{"compound": "BaSrY2O5", "space_group": "P-1, #2", "system": "-0.75% biaxial strain in the (001) plane", "method": "optB88-vdW", "computed energy gap [eV]": 3.07}
{"compound": "Li2CaAg2As2", "space_group": "R-3m, #166", "system": "+1.5% uniaxial strain along [0001], other dimensions held", "method": "DFT (PBEsol)", "computed energy gap [eV]": 0.00}